{"compound": "Cl⁺ fragment ion production via e⁻ + SeCl(SH) → Se(SH) + Cl⁺ + 2e⁻ in the gas phase", "method": "PBE0-D3(BJ)//ωB97X-D3(BJ)", "remark": "not checked against measurements", "reaction threshold energy from thermochemistry at 0 K [eV]": 15.39}
{"compound": "0°-aligned WS₂ bilayer undergoing interlayer slip from AbA-BcB to AbA-CaC stacking", "system": "at -1% biaxial strain, sites lettered from the bottom, anions in capitals", "method": "HSE06-D3(BJ) on r2SCAN+rVV10 geometries", "remark": "not checked against measurements", "change in the electrostatic potential jump, upper minus lower vacuum [mV]": 89.6, "switchable 2D polarisation (half the magnitude of the change in vertical dipole per unit area) [pC/m]": 0.396}
{"compound": "non-crystalline In–Ga–Zn oxide with [In]:[Ga]:[Zn] = 3:1:2", "system": "In atom (bonded to 5 O at 2.07 to 2.26 Å), defect-free, quenched sample 4", "method": "HSE06 on r2SCAN geometries", "remark": "such values missed their lab check, which had only other elements; a learned potential made the glass", "¹¹⁵In NQCC (C_Q) [MHz]": 349}
{"compound": "gas-phase dissociative electron attachment e⁻ + AsMe2Ph → AsMe2⁻ + Ph", "method": "r2SCAN-D4//ωB97X-D3(BJ)", "remark": "not checked against measurements", "reaction threshold energy from thermochemistry at 0 K [eV]": 2.38}
{"compound": "single Mo atom on freestanding pristine monolayer ZrS₂ in the 1T phase", "method": "rev-vdW-DF2 on r2SCAN+rVV10 geometries", "remark": "the same calculation in r2SCAN+rVV10 missed its lab check; may not be converged", "binding strength at the deepest site, measured from the isolated atom (positive if bound) [eV]": 4.62, "energy of the transition state for crossing the sheet, with the free atom as zero [eV]": -2.26}
{"compound": "bare (100) face of TiN", "system": "reaction [C2H5O]* + Ru(dmbd)(CO)3 → [C2H5O]Ru(dmbd)(CO)2* + CO (Ru(dmbd)(CO)3 = tricarbonyl(2,3-dimethylbutadiene)ruthenium) at a full inhibitor layer of ethanol (bound by EtOH → C2H5O* + ½ H2; 6.7 per nm²), less one molecule per cell,, 1.78 nm² cell", "method": "rev-vdW-DF2//r2SCAN+rVV10", "remark": "not checked against measurements; a higher saddle may lie on the way; an unconfirmed saddle", "energy of the transition state with respect to the separated reactants [eV]": 2.38}
{"compound": "the reaction Ru(CH3NC(CH3)NCH2)(Me-amd)(CO)2* → Ru(Me-amd)(CO)2* + CH3NC(CH3)NCH2* on Ru(10-15)", "system": "Me-amd: N,N'-dimethylacetamidinate", "method": "harmonic transition-state theory on optB88-vdW//rev-vdW-DF2", "remark": "the same calculation in rev-vdW-DF2 missed its lab check on barriers; further bonds break past the saddle", "log10 kf(200 °C) in s⁻¹": 8.5, "log10 kf(300 °C) in s⁻¹": 9.1, "log10 kf(400 °C) in s⁻¹": 9.6, "log10(k_rev/s⁻¹) at 300 °C, per site at unit coverages": -5.2}
{"compound": "corundum (Al₂O₃)", "system": "Auᵢ, net spin 0 μB at charge +3 and 1 μB at charge +2, in a metastable form at charge +2", "method": "HSE06 + one-dimensional multiphonon theory", "remark": "the same atoms are lower as another defect; other routes probably dominate; the repulsion is overstated; such values missed their lab check badly, and real capture can be far faster", "hole capture cross section by direct multiphonon emission at 300 K for the defect in charge state +2 [cm²]": 2.3e-24, "hole capture cross section by direct multiphonon emission at 450 K for the defect in charge state +2 [cm²]": 2.3e-23, "nonradiative hole capture coefficient at 300 K, direct multiphonon emission, for a centre initially in charge state +2 [cm³/s]": 1.9e-17, "activation energy of the hole capture cross section near 300 K for charge state +2 [eV]": 0.15}
{"compound": "bare Ge(100) slab with p(2×2) dimer buckling", "system": "N atom (in C3H8N; bonded to 2 C, and to Ge of the surface) of the adsorbed product of the step Hf(NEtMe)4 → Hf(NEtMe)3* + NEtMe*, coverage 0.78 per nm²", "method": "HSE06 ΔSCF on r2SCAN+rVV10 geometries", "remark": "its lab check passed, but had no case like this; the product may have lower forms", "N 1s binding energy (referenced to the vacuum level of the adsorbate-free surface, calibrated to one measured line) [eV]": 402.40}
{"compound": "gas-phase dissociation RhMe(CO)⁺ → RhMe⁺ + CO", "method": "ωB97M-V//ωB97X-D3(BJ)", "remark": "not checked against measurements; unsure, as CCSD(T) disagrees", "dissociation energy at 0 K [eV]": 1.85}
{"compound": "an extra In atom in amorphous Si2N2O", "system": "charge +1, mean over cells", "method": "r2SCAN meta-GGA", "remark": "a learned potential made the glass", "Bader charge of In in the initial-state minimum before the hop [e]": 0.85, "total magnetization at the starting point of the migration path [Bohr magnetons]": 0, "distance between In and the closest neighboring atom in the initial configuration for migration [Å]": 2.49, "strain energy of the glass in the initial state of migration [eV]": 0.27}
{"compound": "oxygen vacancy (V_O) in amorphous indium gallium oxide with In:Ga = 1:5", "system": "mean over sites, Fermi level at the conduction band minimum, against ½O2", "method": "r2SCAN meta-GGA", "remark": "a learned potential made the glass; not checked against measurements", "formation energy at charge +2 [eV]": 3.97, "formation energy at charge 0 [eV]": 4.04}
{"compound": "trigonal Ge₄Ir", "space_group": "P3₁21", "system": "r2SCAN structure", "method": "r2SCAN + spin-orbit coupling", "mean Fermi velocity vF [×10⁵ m/s]": 3.56}
{"compound": "amorphous phase of InGaZnO₄ (3 K/ps quench)", "system": "Ga atom (bonded to 4 O at 1.82 to 1.89 Å), defect-free, quenched sample 8", "method": "HSE06 on r2SCAN geometries", "remark": "such values missed their lab check; a learned potential made the glass", "gallium-71 quadrupolar coupling C_Q [MHz]": 18.6}
{"compound": "cubic Ta", "space_group": "Im-3m", "system": "Cᵢ", "method": "RPBE", "remark": "not checked against measurements", "formation energy above that of the most favorable C site [eV]": 0.00}
{"compound": "interstitial H near the interface of amorphous Al2O3 on amorphous SiO2", "system": "1.5 Å into the amorphous SiO2 from interface 2, bonded to 1 O at charge +1, bonded to 1 Al at charge -1", "method": "r2SCAN meta-GGA", "remark": "one site in one model; its depth differs with its charge; the same calculation in HSE06 missed its lab check", "effective correlation energy U_eff at charge state 0 [eV]": -3.61}
{"compound": "gaseous GaCl3(C2H4)", "system": "name: trichloro(ethylene)gallium", "method": "binary-encounter-Bethe (BEB) theory on Hartree-Fock orbitals with an ωB97M-V threshold", "remark": "not checked against measurements", "total EI cross section (100 eV) [Å²]": 15.8, "total EI cross section (200 eV) [Å²]": 12.6, "total EI cross section (500 eV) [Å²]": 7.49, "total EI cross section (1000 eV) [Å²]": 4.60}
{"compound": "gas-phase dissociation InMe(NH2) → InMe + NH2", "method": "CCSD(T)//ωB97X-D3(BJ)", "remark": "not checked against measurements", "ΔE_diss(0 K) [eV]": 1.59}
{"compound": "gas-phase oxidative addition of N₂H₄ to Ru(tmm)(CO)₂ to give Ru(NH₂)₂(tmm)(CO)₂", "system": "tmm: trimethylenemethane", "method": "PBE0-D3(BJ)//ωB97X-D3(BJ)", "remark": "the same calculation in ωB97M-V missed its lab check on activation energies; spin-contaminated", "activation enthalpy ΔH‡ at 298 K for the singlet pathway from isolated reactants [kJ mol⁻¹]": 175.2}
{"compound": "splitting of a free CF₃CH₂CH₃ molecule into neutral CH₃CHCF₃ and H fragments", "system": "parent molecule: 1,1,1-trifluoropropane", "method": "ωB97M-V//ωB97X-D3(BJ)", "remark": "not checked against measurements", "ΔE_diss(0 K) [eV]": 4.27}
{"compound": "tetragonal HfO₂ (P42/nmc) in which aluminum takes 12.5% of the metal sites by successively filling neighboring metal planes normal to the polar phase's c axis and is compensated by vacancies at 3.12% of the oxygen positions", "system": "stress-free, Hf28Al4O62 cell", "method": "HSE06 on r2SCAN+rVV10 geometries", "remark": "the same calculation in r2SCAN+rVV10 missed its lab check; the tetragonal cell is distorted, and is tetragonal only on average", "energy referenced to the polar Pca21 structure [meV per formula unit]": -0.9}
{"compound": "the gas-phase dissociative ionization e⁻ + TiF2(NMe2)2 → TiF(NMe2)2 + F⁺ + 2 e⁻", "method": "B2GP-PLYP-D3(BJ)//ωB97X-D3(BJ)", "remark": "not checked against measurements", "reaction threshold energy from thermochemistry at 0 K [eV]": 23.59}
{"compound": "Sr and Ti co-doped wurtzite AlN (12.5% and 12.5% of cation sites, respectively)", "system": "stress-free, one quasi-random Al36Sr6Ti6N48 cell, single domain", "method": "r2SCAN+rVV10", "remark": "not checked against measurements", "elastic stiffness coefficient c11 (Voigt notation) [GPa]": 290, "elastic stiffness coefficient c12 (Voigt notation) [GPa]": 133, "elastic stiffness coefficient c13 (Voigt notation) [GPa]": 107, "elastic stiffness coefficient c33 (Voigt notation) [GPa]": 280, "elastic stiffness coefficient c44 (Voigt notation) [GPa]": 85}
{"compound": "CN overlayer on W(110)", "system": "1.14 nm² cell", "method": "rev-vdW-DF2", "remark": "a forced packing, past saturation", "mean formation energy per adsorbate at 7.9 per nm², referenced to CH₄(g), NH₃(g) and H₂(g) [eV]": 1.06}
{"compound": "Mo(110) (clean surface)", "system": "ordered monolayer of the carboxylic acid C13H10O2 (R-COOH → RCOO* + ½ H2, R = biphenyl-4-yl)", "method": "BEEF-vdW on rev-vdW-DF2 geometries", "remark": "not checked against measurements; a small difference, which magnifies errors; at one density or more, a carboxylate has bent over, and binds through its carbon too", "differential reaction energy per molecule from 3.58 to 4.09 molecules/nm² (negative = favorable) [eV]": -2.2, "differential reaction energy per molecule from 4.09 to 4.77 molecules/nm² (negative = favorable) [eV]": -3.2}
{"compound": "the reaction Al(CH3CH(CH2)CH3)2* + TiCpCl3* → Al(CH3CH(CH2)CH3)2Cl* + TiCpCl2* on Al-terminated Al3Ti(110)", "method": "harmonic transition-state theory on optB88-vdW//rev-vdW-DF2", "remark": "the same calculation in rev-vdW-DF2 missed its lab check on barriers; the program warned about an electronic state; a lower minimum lies just before the saddle", "log10 k_fwd (s⁻¹ per site, unit coverages) at 200 °C": 12.1, "log10 k_fwd (s⁻¹ per site, unit coverages) at 300 °C": 11.9, "log10 k_fwd (s⁻¹ per site, unit coverages) at 400 °C": 11.8}
{"compound": "SiO2 on the polar faces of 4H-SiC (model 4)", "system": "Si atom (bonded to 1 O at 1.65 Å and 3 C at 1.87 to 1.91 Å; 0.7 Å into the 4H-SiC from the interface at the Si face (0001) of 4H-SiC) in a stack", "method": "HSE06 ΔSCF", "remark": "atoms' shifts narrowly missed their lab check; one small model of the interface; the frozen core made Si's shifts 12% too large in test molecules", "Si 2p BE shift (reference: mean peak position inside the 4H-SiC) [eV]": 0.62}
{"compound": "cubic NZr", "space_group": "Fm-3m", "system": "slip by 1/2[1-10] on (111)", "method": "RPBE on r2SCAN geometries", "remark": "not checked against measurements", "unstable SFE with both in-plane and out-of-plane relaxation [mJ/m²]": 1383}
{"compound": "Ir(111) with adsorbed IrF₆", "method": "RPBE//rev-vdW-DF2", "remark": "the same calculation in rev-vdW-DF2 missed its lab check", "adsorption energy ΔE_ads (exothermic negative) [eV]": -1.21, "formation energy w.r.t. Ir(s) + HF(g) + H₂(g) [eV]": 4.75}
{"compound": "a-InGaZnO (In:Ga:Zn = 10:1:1) with one O atom replaced by F", "system": "at an O site originally bonded to Zn at 1.97 Å, In at 2.13 Å, Ga at 2.15 Å, In at 2.21 Å", "method": "HSE06 (relaxed in HSE06)", "remark": "a learned potential made the glass; not checked against measurements; one site in one model", "ΔE for filling V_O with ½F₂ (q = +2 → +1, EF = E_CBM, negative if favorable) [eV]": -4.02}
{"compound": "transition structure for IrH₂Cl₃ formation from IrCl₃ and H₂ by gas-phase oxidative addition", "system": "triplet path, step 2 of 2", "method": "ωB97X-D3(BJ)", "imaginary-mode wavenumber (magnitude) [cm⁻¹]": 1830, "Hirshfeld charge of the first reactant fragment [e]": -0.08, "fragment spin population of reactant 1": 1.94}
{"compound": "tetragonal Al₂Cu", "space_group": "I4/mcm", "system": "jump of one host Al atom into a neighboring Al vacancy, 2.85 Å jump with fractional vector 0.18, 0.18, -0.5", "method": "r2SCAN meta-GGA", "remark": "not checked against measurements", "saddle-point energy relative to the initial state [eV]": 0.56}